Calculated properties

Formula; Symmetry; Theory; Remark; Most negative vibrational frequency of the lattice [cm^-1]; Maximum phonon frequency [cm^-1]; Highest LO phonon frequency at Γ [cm^-1]
Cl6Rb3Sc; Fm-3m; r2SCAN+rVV10; has imaginary modes; -61; 363; 363